Calculated properties

According to DFT-r2SCAN, Li4 N6 Si2 Sr3 (C2/m) has an enthalpy of formation of -1.07 eV/atom.
According to r2SCAN+rVV10, Bi1 O2 (C2/c) has an enthalpy of formation of -1.18 eV/atom.
According to DFT-r2SCAN, Li2TeO3 (P-1) has an enthalpy of formation of -1.77 eV/atom.
According to DFT-PBE, Ag1 In1 S2 (I-4m2) has an enthalpy of formation of -0.27 eV/atom.
At the DFT-PBE level, Rb2Na8O5 (I4/mmm) shows an enthalpy of formation of -1.13 eV/atom.
According to DFT-r2SCAN, Ac1 Ni2 Sn2 (P2$_{1}$/m) (ISPIN = 1) has an enthalpy of formation of -0.54 eV/atom.
According to DFT-r2SCAN, C15b HfNi$_{5}$ has an enthalpy of formation of -0.32 eV/atom.
According to DFT-PBE, B2 N1 V2 (R-3m) has an enthalpy of formation of -0.79 eV/atom.
According to DFT-PBE, rock-salt VC (Fm-3m) has an enthalpy of formation of -0.43 eV/atom. Experimentally, VC (Fm-3m) has a formation enthalpy of -101 kJ/mol (298 K).
At the r2SCAN+rVV10 level, Ba2Pd4GaSn (P2/m) shows an enthalpy of formation of -0.70 eV/atom.
According to r2SCAN+rVV10, Ag1 F7 Tc1 (Pc) has an enthalpy of formation of -1.96 eV/atom.
At the r2SCAN+rVV10 level, Cd1 In1 Na2 Rh1 (R3m) shows an enthalpy of formation of -0.12 eV/atom.
According to DFT-r2SCAN, F1 K1 O2 Te1 (Cm) has an enthalpy of formation of -1.71 eV/atom.
At the DFT-r2SCAN level, Rh1 Zn2 (Cmcm) shows an enthalpy of formation of -0.43 eV/atom.
At the r2SCAN+rVV10 level, Hg1 Se1 Ta8 (P4mm) shows an enthalpy of formation of -0.07 eV/atom.
At the r2SCAN+U level, Br3 I3 Mn1 Tc1 (P3) shows an enthalpy of formation of -0.67 eV/atom.
At the DFT-PBE level, B7 H3 O9 (R3) shows an enthalpy of formation of -1.86 eV/atom.
According to DFT-r2SCAN, As1 Ru1 Se1 (P2$_{1}$3) has an enthalpy of formation of -0.27 eV/atom.
At the DFT-r2SCAN level, B1 Ir2 K1 (P4/mmm) shows an enthalpy of formation of 0.37 eV/atom.
At the r2SCAN+rVV10 level, Ag1 Cr4 O14 Tl3 (C2/c) shows an enthalpy of formation of -1.59 eV/atom.
At the r2SCAN+U level, KCr2F6 (I-4m2) shows an enthalpy of formation of -2.96 eV/atom.
According to DFT-HSE06, Sr2ScSbO6 (C2/m) has an enthalpy of formation of -2.78 eV/atom.
At the DFT-PBE level, Ho2HfO4Br2 (Ccce) shows an enthalpy of formation of -3.06 eV/atom.
According to DFT-PBE, CaMgAsH (P3m1) has an enthalpy of formation of -0.71 eV/atom.
At the DFT-r2SCAN level, Ti2TaGaC2 (P63/mmc) shows an enthalpy of formation of -0.86 eV/atom.
At the r2SCAN+U level, Mg1 O4 V2 (P2$_{1}$/c) shows an enthalpy of formation of -2.58 eV/atom.
According to r2SCAN+rVV10, As2 Pt1 Si2 (Cc) has an enthalpy of formation of -0.35 eV/atom.
According to r2SCAN+rVV10, B1 Li1 O6 Si2 (C2/c) has an enthalpy of formation of -2.87 eV/atom.
According to DFT-r2SCAN, Ca2 N2 Rh1 (I4/mmm) has an enthalpy of formation of -0.72 eV/atom.
According to DFT-r2SCAN, F7 Hf1 Sr1 Tl1 (Cmcm) has an enthalpy of formation of -3.72 eV/atom.
At the DFT-PBEsol level, Bi1 K1 O6 Ti2 (Pmma) shows an enthalpy of formation of -2.53 eV/atom.
According to DFT-r2SCAN, Sr2ScOsO6 (P4/mmm) has an enthalpy of formation of -2.67 eV/atom.